Formula	Space group	Functional	Result	experiment
baddeleyite-type TiO2	P21/c	DFT (r2SCAN)	theoretical density 4.57 g/cc; decomposition energy (negative if stable) 41 meV per atom; cohesion energy 6.74 eV per atom	density = 4.72 g/cm³ (akaogiite); TiO2 (rutile, P42/mnm): cohesive energy = 458 kcal/mol
BaAg2Tl	Pmma	DFT (r2SCAN)	theoretical density 8.33 g/cc; decomposition energy (negative if stable) 32 meV per atom; cohesion energy 2.74 eV per atom; DOS at the Fermi level 0.51 per eV per atom	-
SrHCl (strontium hydride chloride)	P4/nmm	optB86b-vdW	theoretical density 3.58 g/cc; decomposition energy (negative if stable) -55 meV per atom	density = 3.52 g/cm³ (PbFCl type)
NaSnBiAs$_{2}$	R3m	r²SCAN+rVV10	theoretical density 6.14 g/cc; decomposition energy (negative if stable) -8 meV per atom; cohesion energy 2.93 eV per atom; DOS at the Fermi level 0.04 per eV per atom	-
Tl$_{2}$Ba$_{2}$AgO$_{6}$	I4/mmm	DFT (r2SCAN)	theoretical density 7.73 g/cc; decomposition energy (negative if stable) 56 meV per atom; cohesion energy 4.01 eV per atom; DOS at the Fermi level 0.12 per eV per atom	-
Cs$_{2}$CaSiO$_{4}$	Pmn2$_{1}$	DFT (r2SCAN)	theoretical density 4.14 g/cc; cohesion energy 5.11 eV per atom	-
ordered Ba$_{0.25}$Ca$_{0.75}$TiO$_{3}$	Pm	r²SCAN+rVV10	theoretical density 4.60 g/cc; cohesion energy 6.61 eV per atom	-
YB$_{3}$O$_{6}$ (yttrium metaborate)	C2	DFT (r2SCAN)	theoretical density 3.05 g/cc; decomposition energy (negative if stable) 37 meV per atom; cohesion energy 6.90 eV per atom	-
Bi$_{2}$MgTe$_{4}$	R$\bar{3}$m	r²SCAN+rVV10	theoretical density 6.94 g/cc; decomposition energy (negative if stable) 9 meV per atom; cohesion energy 2.89 eV per atom	-
Cs$_{2}$Zn$_{10}$P$_{3}$Br$_{13}$	Cm	r²SCAN+rVV10	theoretical density 4.29 g/cc; decomposition energy (negative if stable) 4 meV per atom; cohesion energy 2.71 eV per atom	-
Cs$_{2}$TiO$_{2}$F$_{2}$	Imm2	r²SCAN+rVV10	theoretical density 4.92 g/cc; cohesion energy 5.08 eV per atom	-
Zr2NSe	P63/mmc	DFT (r2SCAN)	theoretical density 7.13 g/cc; decomposition energy (negative if stable) 92 meV per atom; cohesion energy 6.33 eV per atom; DOS at the Fermi level 0.38 per eV per atom	-
PbBrCl3	C2/m	r²SCAN+rVV10	theoretical density 4.55 g/cc; decomposition energy (negative if stable) 33 meV per atom; cohesion energy 2.60 eV per atom	-
TiGa$_{3}$	I4/mmm	DFT (r2SCAN)	theoretical density 6.95 g/cc; decomposition energy (negative if stable) 5 meV per atom; cohesion energy 3.69 eV per atom; DOS at the Fermi level 0.27 per eV per atom	-
PtCuAl$_{2}$	Fm$\bar{3}$m	DFT (r2SCAN)	theoretical density 9.46 g/cc; decomposition energy (negative if stable) 75 meV per atom; DOS at the Fermi level 0.21 per eV per atom	-
ZrAlSi	Cmcm	DFT (r2SCAN)	theoretical density 4.79 g/cc; decomposition energy (negative if stable) 56 meV per atom; cohesion energy 5.26 eV per atom; DOS at the Fermi level 0.46 per eV per atom	-